DFT results

When the band of the bend of OH bonded to Ga (2 modes per cell) at the reacting site before the step Ga-O-H* + HfCl4 → Ga-O-HfCl3* + HCl (earlier: GaMe3 binds at O-H and loses Me as CH4, then H2O replaces the grafted group's Me with OH, releasing CH4 (twice)) on α-cristobalite SiO2(101) with 4.9 single silanols per nm² (1.6 nm² cell) is calculated with PBEsol (remark: such values missed their lab check in r2SCAN+rVV10; another conformer than in r2SCAN+rVV10), the intensity-weighted mean harmonic frequency is 884 cm⁻¹.
We ran r²SCAN+rVV10 on rescaled r²SCAN geometries on the bound S–vacancy pair, with the vacancy on the Ti site, in orthorhombic TiSi (titanium monosilicide) (#62) (S with 1 Si and 4 Ti neighbours, host Si off its lattice sites, vacancy formation included, μ_S from S2 gas, μ_Ti from elemental Ti) (remark: not checked against measurements) and found that its energy of solution ΔE_sol (ZPE not included) is 2.64 eV and its energy of solution corrected for zero-point vibrations using r2SCAN frequencies is 2.67 eV.
We ran optB88-vdW on rev-vdW-DF2 geometries on an ordered monolayer of the phosphonic acid C11H25O3P (R-PO(OH)2 → RPO3H* + H*, R = undecyl, H* on a surface anion) on bare SnO2(110) in the rutile structure (remark: this kind of calculation missed its lab check; sensitive to the slab's thickness; at one density or more, not every molecule is bonded to the surface; at one density or more, a proton has passed between the heads, so the equation gives their average form; at one density or more, protons moved, so the layer isn't quite the equation's product) and found that its surface coverage that minimizes the energy per molecule (out of 2.33, 3.11 and 4.66) is 2.33 molecules/nm².
We ran r²SCAN+rVV10 on the reaction Si-O + HBr → Si-Br + H-O of one molecule with one Si-O bond in SiOₓ (amorphous, x = 1.75, cell formula Si40O70) (representative scissile bond of 1.62 Å, attacked Si center 4-fold coordinated by O, departing O 2-fold by Si with a bond angle of 127°) (remark: the glass is a bond-switching model; the attacked bond doesn't fully break) and found that its ZPVE contribution to the reaction energy ΔEr (w.r.t. the gas-phase reactant and guest-free glass) is 0.13 eV.
When the etch step (*Ge)2(*GeH)Ge(SH) + HF(g) → (*Ge)2GeF(SH) + *GeH2 (HF breaking the Ge-Ge dimer bond) on Ge(100)-(2×1):H,SH in which every dimer carries one SH and one H and every SH sits on the same side of the row (Ge site with initial Ge–S 2.26 Å and Ge–Ge 2.45/2.46/2.50 Å, 1.28 nm² cell) is calculated with transition-state theory on r²SCAN+rVV10 (remark: this method missed its lab check on barriers), the log10 of the pseudo-first-order rate constant in s⁻¹ per free site, from the gas at 1 Torr and 25 °C is -14.6, the log10 of the pseudo-first-order rate constant in s⁻¹ per free site, from the gas at 1 Torr and 250 °C is -7.0, the log10 of the pseudo-first-order rate constant in s⁻¹ per free site, from the gas at 1 Torr and 600 °C is -2.8, the log10 k (k in s⁻¹) at 25 °C, starting from the adsorbed state is -12.7, the log10 k (k in s⁻¹) at 250 °C, starting from the adsorbed state is -1.7 and the log10 k (k in s⁻¹) at 600 °C, starting from the adsorbed state is 4.1.
When one hydrogen atom introduced into the amorphous W36Si14N50 structure (single model, transition state limiting the easiest long-range path, neighbours W (1.68 Å), N (1.89 Å), N (2.15 Å), ZPE not included) is calculated with r2SCAN (remark: not checked against measurements; for H in metallic glasses such barriers are mostly above the measured ones; a learned potential made the glass), the permeation activation energy (per atom, referenced to gas-phase H2) is 1.24 eV.
We ran LAK on r²SCAN geometries on a Ga atom (bonded to 4 O at 1.83 to 1.89 Å) (the higher in coupling of 2 such) in amorphous Ga-Zn oxide (Ga:Zn = 5:1) (defect-free, quenched sample 3) (remark: such values missed their lab check; a learned potential made the glass) and found that its ⁷¹Ga C_Q is 23.0 MHz.
We ran HSE06 on Si substituting for Hf neighboring Si substituting for Hf in monoclinic hafnium dioxide (charge -1, spin 1/2, about C1 symmetry, nucleus: Hf with 7 O at 2.04 to 2.23 Å, 3.46 Å from the atom with the most spin) (remark: this charge is never the stable one; the isotropic part lacks core polarization) and found that its ¹⁷⁷Hf isotropic hyperfine parameter a_iso is 11.6 MHz and its axial part (A∥ − A_iso)/2 of the ¹⁷⁷Hf hyperfine tensor is 0.85 MHz.
When a Si dangling bond (backed by two Si and one Ge) with N in place of the Si near the interface of SiO2 on Si0.5Ge0.5(001) strained to Si (0.8 Å deep in Si0.5Ge0.5, measured from interface 2) is calculated with TASK (remark: one site in one model; one charge is only metastable; the same calculation in HSE06 missed its lab check), the energy of the 0/-1 transition level relative to the valence-band edge of Si0.5Ge0.5 is 0.82 eV.
We ran HISS on Hg substituting for Ti in tetragonal strontium titanium oxide (spin magnetic moments of 0 and 1 μB in charge states +2 and +1, respectively) (remark: one charge is never the lowest (negative U); depends on the cell's size; may include a distortion of the host itself; this method missed its lab check) and found that its double donor level (2+/1+) above Ev is 1.49 eV and its double donor level (2+/1+) below Ec is 2.57 eV.
When zinc at the Σ7 (0001) twist grain boundary in hexagonal close-packed ruthenium (solute coverage of one atom per 1.33 nm²) is calculated with PBEsol (remark: the same calculation in r2SCAN missed its lab check), the E_seg at the most favorable segregation site, relative to a substitutional site in bulk Ru (negative if bound) is -0.66 eV.
When the reaction Ir(CO)2* → Ir(CO)* + CO* on Si-terminated IrSi(011) (axes b < a < c) precovered with 15.3 Si per nm² (1.57 nm² cell) is calculated with harmonic transition-state theory on rev-vdW-DF2 (remark: this method missed its lab check on clean surfaces' barriers; the surface itself rearranges; the layer rearranges into a lower form than its reference; an adsorbed state may be short-lived; the barrier may be too high, as the path starts above the reactants' lowest state; the layer is metastable), the log10 k_fwd (s⁻¹) at 200 °C is 2.6, the log10 k_fwd (s⁻¹) at 300 °C is 4.3, the log10 k_fwd (s⁻¹) at 400 °C is 5.5 and the lg(k_rev/s⁻¹) at 300 °C, site-normalised, unit coverages is 7.4.
We ran r²SCAN ΔSCF on r²SCAN+rVV10 geometries on a surface O atom (bonded to H and Si, and to B of the adsorbate; donating an H bond to O; level with the adsorbate-free surface's top heavy atom) beside intact adsorbed BMe3 on Si(100)-2×1 surface saturated with H–Si–Si–OH dimers, all oriented the same way within a row (surface coverage 0.85 nm⁻²) (remark: its lab check passed, but had no case like this; the surface is metastable, as it has a lower form) and found that its binding energy Eb of the oxygen 1s level with respect to the vacuum level of the surface without adsorbates (calibrated to one measured line) is 537.14 eV.
We ran HISS on an N dangling bond (backed by three Ga) with added F near the interface of SiO2 on the polar faces of Al0.25Ga0.75N (1.1 Å into the Al0.25Ga0.75N from interface 2, the N face, (000-1), of Al0.25Ga0.75N against SiO2) (remark: one site in one model; the site was built around H, so may be tight; a lower structure may be missing; the passivant doesn't stay bonded at the defect; the defect moves or rebonds away from this site; not checked against measurements) and found that its fluorine binding energy (positive when bound, relative to the free atom) for a charge-conserving reaction at q = -1 is 1.44 eV and its BE w.r.t. free F atom (positive = bound, EF at Al0.25Ga0.75N CB edge) is 3.05 eV.
We ran LAK on r²SCAN geometries on an O atom (bonded to 2 In and 1 Zn; 2.95 Å from the defect) at an O vacancy with one H 4.0 Å away (charge -1; as H on metal; the missing O was bonded to 4 In; the metals nearest to the vacant site are In at 1.7 Å, In at 1.9 Å, In at 2.0 Å, Zn at 3.7 Å and Ga at 3.8 Å) in amorphous In-Ga-Zn-O (In:Ga:Zn = 4:1:1) (remark: such values missed their lab check; a learned potential made the glass; metals trap two of the electrons, and in HSE06 such forms are almost never as stable as charge +1) and found that its ¹⁷O quadrupole coupling constant (C_Q) is 3.60 MHz.
We ran HSE06 on interstitial Ga near a-SiO2 on a-InGaZnO4, model 2 (distance to interface 2 = 2.3 Å, in a-SiO2, CN(O) = 4 at q = +3, CN(O) = 1 at q = +1) (remark: one site in one model; its depth differs with its charge) and found that its spin-only total magnetic moment of the supercell, charge state +3 is 0.00 μ_B, its shortest bond length of the Ga atom, to O, charge state +3 is 1.806 Å and its IAO partial charge on Ga (charge state +3) is 1.15 e.
When the band of the bend of OH bonded to two Al (the 4th highest in wavenumber of 4 such; one mode per cell) at the reacting site after the step O-H* + Si(nPr)Cl3 → O-Si(nPr)Cl2* + HCl on hydroxylated α-Al2O3(0001) surface with 15.3 bridging OH groups per nm² (computational cell 1.4 nm² in area) is calculated with PBEsol (remark: such values missed their lab check in r2SCAN+rVV10; the product may have lower forms; less sure, as it couples to atoms that were held), the harm. freq. is 794 cm⁻¹.
When an O atom (bonded to 3 In and 1 Zn; 3.10 Å from the defect) at an O vacancy (charge +2; the missing O was bonded to 2 In and 2 Zn; nearest metals Zn at 2.4 Å, In at 2.5 Å, Zn at 2.7 Å, In at 2.8 Å and Zn at 2.9 Å) in amorphous In-Zn-O with In:Zn = 1:1 is calculated with r2SCAN (remark: such values missed their lab check; a learned potential made the glass), the ¹⁷O quadrupole coupling constant (C_Q) is -3.25 MHz and the η (EFG) is 0.32.
When Pd_4 on clean RuAl(110) (most stable flat-lying geometry) is calculated with PBEsol, the smallest Pd-Pd separation within the cluster is 2.81 Å, the shortest distance to a surface Al atom is 2.40 Å, the Bader charge transfer from the cluster to the support (positive when the cluster loses electrons) is -2.14 e, the net spin magnetisation of the cluster by Hirshfeld partitioning is 0.0 μ_B and the cluster/support interaction energy with the isolated cluster kept at its adsorbed geometry (positive for attraction) is 12.16 eV.
When He bound to a monovacancy in cubic Pt (platinum) (#225) (He coordinated by 12 Pt) is calculated with r2SCAN (remark: run without spin, though r2SCAN would give the crystal moments; rough, from a coarse k-mesh), the relaxation volume ΔV_rel is -4.2 Å3.
We ran rev-vdW-DF2 on Ga on In's site beside a vacancy of Se in free-standing monolayer InSe (remark: such values missed their lab check) and found that its double donor level (2+/1+) above Ev is -0.28 eV, its double donor level (2+/1+) below Ec is 1.74 eV, its ε(+2/+1) − E_vac is -6.44 eV, its donor level (1+/0) above Ev is 0.11 eV, its donor level (1+/0) below Ec is 1.35 eV and its ε(+1/0) − E_vac is -6.04 eV.
When the gas-phase insertion Sn(CH3)4 + SiHCl → Sn(SiHClCH3)(CH3)3 is calculated with ωB97M-V//ωB97X-D3(BJ), the H(products) − H(reactants) at 298 K is -223.1 kJ mol⁻¹, the reaction Gibbs energy ΔrG at 100 °C and 1 bar is -167.3 kJ mol⁻¹, the reaction Gibbs energy ΔrG at 200 °C and 1 bar is -151.6 kJ mol⁻¹, the reaction Gibbs energy ΔrG at 300 °C and 1 bar is -136.0 kJ mol⁻¹ and the reaction Gibbs energy ΔrG at 400 °C and 1 bar is -120.3 kJ mol⁻¹.
When Nb on Y's site in rhombohedral YOF (R-3m) is calculated with HSE06, the zero-phonon line energy E_ZPL for capture of a hole by the defect with charge +1 is 3.79 eV, the lattice reorganization energy λ (h⁺ capture, initial q = +1) is 1.41 eV, the average phonon energy ⟨ħω⟩ for hole trapping at a defect of charge +1 is 70 meV, the HR factor S, lower limit (h⁺ capture, charge state +1) is 20.1, the classical hole capture barrier (q = +1) is 1.01 eV and the peak emission energy Eem for hole capture at charge +1 (if radiative) is 2.39 eV.
When Al(CH3)2Cl adsorbed on Al-terminated Al3Ta(110) precovered with 17.9 Ta per nm² (1.4 nm² cell) is calculated with rev-vdW-DF2 (remark: this method missed its lab check on clean surfaces; a bond is so stretched that an adsorbate may be little more than its pieces; an adsorbed state may be short-lived; it may split as it lands), the energy of adsorption (negative = exothermic) is -3.53 eV and the coverage-induced change in adsorption energy from the clean surface (positive if weaker) is -2.02 eV.